non-crystalline InGaZnO4 with 6.9 surface OH per nm², reaction O-H* + O-ZrCl3* → (O)2ZrCl2* + HCl (later ligand exchange; following O-H* + ZrCl4 → O-ZrCl3* + HCl; the grafted Zr is bonded to one O and one OH of the surface), surface supercell of 1.16 nm² by RPBE//r²SCAN+rVV10 (remark: r2SCAN+rVV10 missed its lab check on barriers; a higher saddle may lie on the way; a lower path may exist; no saddle was found; one patch of a glass that a learned potential made) -> ΔE‡ 0.98 eV
single Cu adatom on Ta(110) with Ag in a quarter of its top layer by r²SCAN+rVV10 (remark: the added element's arrangement is assumed) -> minimum adatom–Ta distance at the TS of the lowest-barrier hop 2.46 angstrom, adatom z coordinate at the saddle point of the easiest hop, with the clean surface's topmost atom at z = 0 1.89 angstrom, Bader charge at the saddle point for the most favorable hop -0.25 e, abs(μ_spin) on the adatom (Hirshfeld, easiest-hop saddle) 0.00 μ_B
α-cristobalite SiO2(101) surface with 4.9 single silanol groups per nm², Sn atom (bonded to 4 O, and to 2 O of the surface) of intact adsorbed Sn(OMe)4, surface coverage 0.61 nm⁻² by r²SCAN ΔSCF on r²SCAN+rVV10 geometries (remark: its lab check passed, but had no case like this; its calibration, in a metal, may not carry over) -> BE(Sn 3d5/2) relative to E_vac of the surface prior to adsorption (single-line experimental calibration) 492.64 eV
near-interface hydrogen interstitial in SiO2/4H-SiC(1-100), 2.3 Å inside a-SiO2 from interface 1, O coordination number 1 (q = +1) and 1 (q = -1) by HSE06 hybrid DFT (remark: one site in one model; the H stays a proton, with its electrons on the stack's own atoms; this method missed its lab check) -> isotropic C-13 hyperfine coupling of the atom with the largest spin density, charge state 0 107.2 MHz
reaction Mo(C6H6)(CO)3* → Mo(cyclo[CCHCHCHCHCH])(CO)3* + H* on Mo(110) precovered with 11.4 O per nm², A = 1.75 nm² by rev-vdW-DF2 (remark: this method missed its lab check on clean surfaces' barriers; the layer has a lower arrangement that the search missed; the layer rearranges into a higher form than its reference, and a lower one may exist) -> reverse activation barrier from the separately adsorbed products 1.09 eV, transition-state energy relative to the gas-phase reactant -0.11 eV
NiSi (space group Pnma), randomly placed Pt atoms on Ni sites, 3.1 per 100 lattice sites, or 6% of the Ni sites, atoms at rest, averaged over directions by PBEsol + Kubo-Greenwood (remark: not checked against measurements; the extrapolation to zero broadening is over 20% unsure) -> ρ_0 6.9 μΩ cm, residual resistivity per unit defect concentration 2.2 μΩ cm per % of sites
Si(100)-(2×1) slab with one OH at the same end of every dimer in a row and one H at the opposite end, Hf atom (in C9H24HfN3; bonded to 3 N, and to O of the surface) of the adsorbed product of the step O-H* + Hf(NEtMe)4 → O-Hf(NEtMe)3* + HNEtMe, surface coverage 0.85 nm⁻² by r²SCAN+rVV10 (remark: the product may have lower forms) -> shortest Hf-N bond distance 2.01 angstrom, longest Hf-N bond distance 2.07 angstrom, hafnium–oxygen bond distance to the surface 1.96 angstrom, vertical position with respect to the top non-H surface atom prior to adsorption 1.9 angstrom
BN (space group F-43m), vacancy of N next to interstitial H, in its lowest form at each charge by r2SCAN meta-GGA (remark: not checked against measurements) -> lowest principal value of the elastic dipole tensor for q = +1, E_F = E_VBM (positive = expansive) 1.9 eV, intermediate principal component of the defect elastic dipole in charge state +1, Fermi energy at the valence-band maximum, positive for a defect that expands the host 1.9 eV, largest eigenvalue of the defect force-dipole tensor at charge +1, with the Fermi level at the valence band edge (positive when the defect expands the lattice) 13.0 eV
hydroxylated m-HfO2(-111) slab with 2.3 singly coordinated and 2.3 bridge-bonded OH groups per nm² of surface, surface O atom (bonded to Hf, and to Si of the adsorbate; accepting an H bond from O; level with the adsorbate-free surface's top heavy atom) beside the adsorbed product of the step O-H* + Si(nPr)Cl3 → O-Si(nPr)Cl2* + HCl, surface coverage 0.76 nm⁻² by r²SCAN+rVV10 (remark: the product may have lower forms) -> d(O–Hf) 2.05 angstrom, O–Si(ads) bond length 1.64 angstrom, H···acceptor distance of the hydrogen bond accepted from O 1.87 angstrom
Ir(111)-(2×2) with 0.25 ML of O in fcc sites, Al atom (in C4H10AlO; bonded to O and C, and to O and Ir of the surface) of reacted AlMe2(OiPr) (split into C4H10AlO (on Ir and O) and CH3 (on O)), surface coverage 0.98 nm⁻² by r²SCAN+rVV10 (remark: other products may be lower) -> d(Al–O) 1.79 angstrom, d(Al–C) 1.95 angstrom, aluminum–oxygen bond distance to the surface 1.81 angstrom, aluminum–iridium bond distance to the surface 2.49 angstrom, vertical position with respect to the top non-H surface atom prior to adsorption 1.0 angstrom
the first transition state in the aqueous cleavage of the Si-H bond of Si(OSiH3)3-H (a cluster model of silicon's native oxide) by HF with H3O⁺, 3 further explicit waters, etchant at 1 mol/L, its parts already together, associative path; at this point: Si-F forms and 2 H transfers by ωB97M-V/SMD//B3LYP-D4 -> Wiberg bond order between the central Si and the leaving H 0.84, IAO net charge q(Si) of the central atom 1.63 e, IAO charge on the leaving H -0.20 e, Si-F WBO (bond being formed) 0.26
non-crystalline Ta2O5 with 4.7 surface OH groups per square nanometer, full inhibitor layer of 3-hexyne (bound by hexyne + H* → C6H11*), 1.27 nm² periodic slab, molecular surface concentration 3.1 nm⁻² by optB88-vdW//r²SCAN+rVV10 (remark: r2SCAN+rVV10 missed its lab check on layers' densities and losses; one patch of a glass that a learned potential made; the slab has a lower form; this layer may not form) -> mean energy of reaction per molecule -1.97 eV, reaction energy of putting back the most weakly held molecule -2.04 eV
a single Ta adatom at an A step (with a square microfacet) of Co(0001) by transition-state theory on r²SCAN+rVV10 with RPBE's prefactor (remark: this method missed its lab check on barriers; the prefactor is assumed, and may be tenfold off) -> k_ex,down per path (T = 25 °C) 1.4e+09 s⁻¹, k_ex,down per path (T = 100 °C) 5.9e+09 s⁻¹, k_ex,down per path (T = 250 °C) 3.2e+10 s⁻¹, k_ex,down per path (T = 400 °C) 8e+10 s⁻¹
amorphous Si3N4, reaction Si-N + NH3 → Si-NH2 + H-N of one molecule with one Si-N bond, at one 1.84 Å bond picked as typical, with the attacked Si bonded to 4 N, and the leaving N to 3 Si at angles of 102° and 118° to the bond by r²SCAN on r²SCAN+rVV10 geometries (remark: the same calculation in r2SCAN+rVV10 missed its lab check on reaction energies; a learned potential made the glass; other bonds change too) -> ΔE_r with respect to the isolated gas molecule and the empty glass host (exothermic if < 0) 1.74 eV
the reaction NH3* → NH2* + H* on Ru(0001) precovered with 9.8 CH per nm², 1.02 nm² cell by harmonic transition-state theory on rev-vdW-DF2 (remark: this method missed its lab check on clean surfaces' barriers; the barrier may be too high, as the path starts above the reactants' lowest state) -> base-10 logarithm of the forward reaction rate constant in s⁻¹ at 200 °C 1.1, base-10 logarithm of the forward reaction rate constant in s⁻¹ at 300 °C 3.1, base-10 logarithm of the forward reaction rate constant in s⁻¹ at 400 °C 4.5, log10 of the reverse rate coefficient in s⁻¹ per surface site at 300 °C, for unit coverages of the reacting species 1.8
amorphous In-Ga-Zn oxide (In:Ga:Zn = 2:1:1), Ga atom (neighbours O at 1.84, 1.86 and 1.94 Å; H at 1.58 Å; nearest metal Zn at 2.85 Å; 1.58 Å from the defect) at an O vacancy holding two H (charge 0; as two H on metals; the missing O was bonded to 1 In, 1 Ga and 1 Zn; nearest metals Zn at 1.5 Å, Ga at 2.0 Å, In at 2.2 Å, Ga at 2.8 Å and Zn at 3.7 Å) by LAK on r²SCAN geometries (remark: such values missed their lab check; a learned potential made the glass; the sign means little, as η is near 1) -> ⁷¹Ga C_Q -21.0 MHz, EFG tensor asymmetry 0.92